DFT results

a free-standing (011) film of 8 cation layers cut from polar orthorhombic (Pca21) HfO2, polar axis c, with 1 × (F⁻ added on the positive face and H⁺ added on the negative face) per 37 Å² cell by r2SCAN+rVV10 (remark: not checked against measurements) → effective coordination number in cation layer 7 (counted from the polarization's positive face) 6.9, effective coordination number in cation layer 8 (counted from the polarization's positive face) 5.3
isolated slab with 7 metal-atom layers built from bulk ferroelectric Pca21 Hf0.5Zr0.5O2 in the (100) orientation, polar axis along c, alternating Hf and Zr planes, clean surfaces by r2SCAN+rVV10 (remark: not checked against measurements) → effective coordination number in cation layer 7 (counted from the polarization's positive face) 4.8